With r²SCAN ΔSCF on r²SCAN+rVV10 geometries, we obtain for an N atom (in C4H10N; bonded to 2 C, and to Ti of the surface) of the adsorbed product of the step Ta(NtBu)(NEt2)3 → Ta(NtBu)(NEt2)2* + NEt2* on bare TiN(100) (coverage 0.86 per nm²) (remark: its lab check passed, but had no case like this; the product may have lower forms) a N 1s CLS in the initial-state approximation, relative to the substrate peak of -0.31 eV.

Calculations on an N atom (bonded to 2 C and Zr) of intact adsorbed Zr(NEtMe)4 on adsorbate-free cubic-phase TaN(100) with structural distortion (θ = 0.65 nm⁻²) with r²SCAN ΔSCF on r²SCAN+rVV10 geometries (remark: not checked against measurements; the thin slab distorts; the surface is metastable, as it has a lower form; the slab is probably too thin, so it may be 0.4 eV off) yield an initial-state part of the N 1s shift (relative to N bonded to 2 C and Zr in gaseous Zr(NEtMe)4, after adding the adsorbate-free surface's work function) of 0.89 eV.

With r²SCAN ΔSCF on r²SCAN+rVV10 geometries, we obtain for an N atom (bonded to 2 C and Ta; N-C 1.45 Å, N-Ta 2.08 Å) of intact adsorbed Ta(NMe2)5 on bare (111)-oriented iridium surface (θ = 0.98 nm⁻²) (remark: not checked against measurements; partly dissociated, with a bond stretched by over 18%) an initial-state part of the N 1s shift (relative to N bonded to 2 C and Ta in gaseous Ta(NMe2)5, a mean over 5 such atoms, after adding the adsorbate-free surface's work function) of 2.01 eV.

With r²SCAN ΔSCF on r²SCAN+rVV10 geometries, we obtain for an N atom (bonded to 2 C and Ti) of intact adsorbed Ti(NMe2)4 on bare (0001) β-Si3N4 (θ = 0.67 nm⁻²) (remark: not checked against measurements; the surface is metastable, as it has a lower form; at best metastable, as a reacted form is lower) an initial-state part of the N 1s shift (relative to N bonded to 2 C and Ti in gaseous Ti(NMe2)4) of 3.30 eV.

Calculations on an N atom (bonded to 2 Si at 1.63 to 1.65 Å with an angle of 118°; 2.8 Å from the defect's centre; 3.5 Å into the amorphous Si3N4 from the interface at the Ga face (0001) of GaN) at an N vacancy (charge 0; spin moment 1 μB; 5.1 Å into the amorphous Si3N4 from the interface at the Ga face (0001) of GaN) in a stack of Si3N4 on the polar faces of GaN with PBEsol ΔSCF on HSE06 geometries (remark: atoms' shifts narrowly missed their lab check; one small model of the interface; includes a wider rearrangement of the stack; atoms move off their sites; a lower structure may be missing; includes this model's interface dipole) yield a N 1s core-level shift in the initial-state approximation, relative to the average for atoms inside the GaN in the absence of the defect of -2.34 eV and a N 1s core-level shift due to final-state screening, measured from the interior average of the GaN with the defect absent of 0.56 eV.

With PBEsol ΔSCF on HSE06 geometries, we obtain for an N atom (bonded to 4 Ga at 1.94 to 1.96 Å; 3.2 Å from the defect's centre; 6.1 Å into the GaN from the interface at the N face (000-1) of GaN) at an N vacancy (charge 0; spin moment 1 μB; 6.2 Å into the GaN from the interface at the N face (000-1) of GaN) in a stack of coherently strained Al0.25Ga0.75N on GaN(0001) (remark: atoms' shifts narrowly missed their lab check; one small model of the interface; the alloy is an ordered stand-in) an initial-state part of the defect-induced N 1s BE shift (same atom, with vs. without the defect) of 0.03 eV and a contribution of final-state screening to the nitrogen 1s XPS shift compared with the same atom without the defect of -0.16 eV.

Calculations on an N atom (in a molecule with no bond to the surface; bonded to H, N and C) of intact adsorbed benzotriazole on (2×1)-reconstructed Si(100) surface with one Si–OH and one Si–H per dimer, all Si–OH on the same side of the row (θ = 0.85 nm⁻²) with r²SCAN ΔSCF on r²SCAN+rVV10 geometries (remark: not checked against measurements; the surface is metastable, as it has a lower form) yield an initial-state part of the N 1s shift (relative to N bonded to H, C and N in gaseous benzotriazole) of 0.83 eV.

With r²SCAN ΔSCF on r²SCAN+rVV10 geometries, we obtain for an N atom (bonded to 3 C and Al) of intact adsorbed AlH3(NMe3) on bare Mo(110) (coverage 0.89 per nm²) (remark: not checked against measurements; at best metastable, as a reacted form is lower) an initial-state part of the N 1s shift (relative to N bonded to 3 C and Al in gaseous AlH3(NMe3), after adding the adsorbate-free surface's work function) of 1.83 eV.

Calculations on an N atom (bonded to 2 C, and to Ga of the surface) of intact adsorbed pyridine on clean In0.5Ga0.5As(110) surface (θ = 0.69 nm⁻²) with r²SCAN ΔSCF on r²SCAN+rVV10 geometries (remark: not checked against measurements; the alloy is an ordered stand-in) yield an initial-state part of the N 1s shift (relative to N bonded to 2 C in gaseous pyridine) of 2.59 eV.